Computed values

According to scalar-relativistic LDA, an isolated Al⁰–Au⁰ atom pair (lowest electronic state found, classical scattering, repulsive part of the potential, vs. center-of-mass energy) (remark: not checked against measurements) has a momentum-transfer cross section (at 100 eV) of 3.94 Å², a momentum-transfer cross section (at 300 eV) of 2.45 Å², a momentum-transfer cross section (at 1000 eV) of 1.28 Å² and a momentum-transfer cross section (at 3000 eV) of 0.643 Å².
According to r²SCAN, monoclinic (P21/c) HfO2 with Al on 12.5% of the cation sites, Si on 6.25% of the cation sites and compensating vacancies on 3.12% of the O sites (stress-free, one quasi-random Hf26Al4Si2O62 cell) (remark: not checked against measurements) has a shortest edge of the pseudocubic cell of 5.067 Å, a middle edge of the pseudocubic cell of 5.081 Å and a longest edge of the pseudocubic cell of 5.313 Å.
At the harmonic transition-state theory on r²SCAN+rVV10//rev-vdW-DF2 level, the decomposition of adsorbed RhO(chd) to adsorbed RhO and adsorbed 1,3-cyclohexadiene on Rh(211) (chd: 1,3-cyclohexadiene) (remark: the same calculation in rev-vdW-DF2 missed its lab check on barriers; the barrier may be too low, as DFT didn't follow the whole path; the slab's lower magnetic state isn't used) shows a log10 of the forward rate constant in s⁻¹ (200 °C) of 11.1, a log10 of the forward rate constant in s⁻¹ (300 °C) of 11.4, a log10 of the forward rate constant in s⁻¹ (400 °C) of 11.5 and a log10 of the backward rate constant in s⁻¹ (300 °C, per site at unit coverages) of 6.2.
At the ωB97X-D3(BJ) level, the gas-phase encounter complex of HfI4 and Si(OSiH3)3 leading to HfI3 and SiI(OSiH3)3 (doublet; second reactant: a molecular model of an E′ centre, which is a threefold Si with an unpaired electron; surface modeled: silica) shows a Hf-I distance (bond that the reaction breaks) of 2.66 Å, a Hf-I Mayer bond order (bond that the reaction breaks) of 1.17, a Si-I distance (bond that the reaction forms) of 3.45 Å and a Si-I Mayer bond order (bond that the reaction forms) of 0.06.
At the B3LYP-D4/C-PCM with 12 explicit outer waters level, the aqueous [Pt(C2H3N3)(OH)(H2O)2]⁺ ion (square planar, singlet, ligand bound by 1 ring N, protonated at ring N; ligand, in any protonation state: 1,2,4-triazole) shows a mean bond length from Pt to the ligand's ring N of 1.997 Å, a mean bond length from Pt to hydroxide of 2.010 Å, a mean bond length from Pt to water of 2.071 Å, a number of hydrogen bonds donated to the outer waters of 6 and a number of hydrogen bonds accepted from the outer waters of 4.
At the r²SCAN-D4/SMD//B3LYP-D4 level, the formation of SiF(GeH3)(SiH3)2 and H2 from HF and SiH(GeH3)(SiH3)2 in aqueous solution (un-ionized molecules at 1 M in pure water, without explicit solvation) (remark: checked against only a few measurements; the continuum hydrates HF too weakly) shows a Gibbs energy of reaction at 25 °C of -72.3 kJ/mol.
According to HSE06, free-standing monolayer 2H-MoS2 with V replacing Mo beside a missing S atom (remark: such sites, shapes and spins missed their lab check) has a distance from the V atom to its nearest neighbour, S (charge -1) of 2.29 Å, a Bader charge of the V atom (charge -1) of 1.39 e, a distance from the V atom to its nearest neighbour, S (charge -2) of 2.31 Å and a Bader charge of the V atom (charge -2) of 1.39 e.
At the r²SCAN level, Si on the Ti site in TiB2 [P6/mmm, hexagonal] shows a Bader charge of Si of 1.48 e, a magnetic moment of Si of 0.0 μB, a relaxation volume of -2.2 Å³, a shortest Si-B distance of 2.37 Å and a shortest Si-Ti distance of 3.01 Å.
According to DD-RSH-CAM, interstitial Fe in β-MoSi2 [P6222] (remark: a lower state may be missing; a charge may not be stable; this method missed its lab check) has a highest stable charge of 0.00 e and a lowest stable charge of -1 e.
According to ωB97M-V//ωB97X-D3(BJ), the gas-phase dissociative ionization e⁻ + SiPhCl2 → SiPhCl + Cl⁺ + 2 e⁻ (remark: not checked against measurements) has a thermochemical threshold energy at 0 K of 16.12 eV.
According to HSE06 ΔSCF on r²SCAN geometries, Ge on Ga's site next to O on N's site in wurtzite GaN [P63mc] (charge 0, atom: O with 3 Ga at 1.88 to 1.89 Å, part of the defect) (remark: such values missed their lab check) has a core-level O 1s binding-energy shift (relative to O on N's site at charge +1) of -1.99 eV.
According to r²SCAN+rVV10, a C atom (bonded to H, 2 C and Co; one of 2 alike) of intact adsorbed CoCp(CO)2 on clean NiSi(010) surface (indexed in Pnma with b as the shortest axis) (coverage = 0.89/nm2) (remark: the thin slab distorts; the surface is metastable, as it has a lower form; partly dissociated, with a bond stretched by over 18%; a bond of the surface opens) has a bond length C-H of 1.08 Å, a shortest bond length C-C of 1.42 Å, a longest bond length C-C of 1.51 Å, a bond length C-Co of 2.04 Å and a height above the adsorbate-free surface's top heavy atom of 2.6 Å.
According to PBEsol, the band of the skeletal bend at CH bonded to two C and Ru (mixed with the antisymmetric Ru-C stretch of CH bonded to two C and Ru; the lower in wavenumber of 2 such; 2 modes per cell) at the reacting site after the step O-H* + RuCp2 → O-Ru(C5H5)* + CpH on α-cristobalite SiO2(101) slab bearing 4.9 single silanols (≡Si-OH) per square nanometer of surface (cell covering 1.6 square nanometres) (remark: not checked against measurements; the product may have lower forms) has an infrared intensity (per cell, field normal to the surface) of 3.6 km/mol.
At the B2GP-PLYP-D3(BJ)//ωB97X-D3(BJ) level, the gas-phase dissociation Si(CH2SiMe3)(OMe)3 → Si(CH2SiMe3)(OMe)2 + OCH3 (remark: not checked against measurements) shows a bond dissociation energy at 0 K of 5.22 eV.
At the r²SCAN with HSE06 band edges level, Cu on C's site in C [Fd-3m] (remark: this method missed its lab check) shows a lowest stable charge of -2 e.
At the optB88-vdW//rev-vdW-DF2 level, the reaction IrCp(CO)* → Ir(Cp)* + CO* on Al/Ir-terminated IrAl(110) (remark: this method puts whole depositions too far uphill) shows a reaction energy (each species adsorbed separately) of -0.34 eV.